DFT results

Formula	Symmetry	Case	Method	Remark	C_Q(⁶⁹Ga) [MHz]	Asymmetry parameter of the electric-field-gradient (EFG) tensor	net unpaired spin inside the atomic Voronoi polyhedron [electrons]	s-projected spin magnetization within the atom's PAW sphere [electrons]	p contribution to the site's PAW-sphere spin magnetisation [electrons]	d-orbital spin population in the atom's PAW sphere [electrons]
wurtzite GaN	P63mc	P on N's site next to interstitial Be, charge +1, spin 1/2, about Cs symmetry, nucleus: Ga with 4 N at 1.93 to 2.02 Å, 3.74 Å from the atom with the most spin, mean of 2 alike	HSE06	this charge is never the stable one	23.6	0.29	0.010	0.003	0.003	0.001